Computed values

We ran HSE06 on ZnPbCdMgSe$_4$ (#82) ([110] axis strained uniaxially by +1%) and found that its theoretical band-gap energy is 1.93 eV.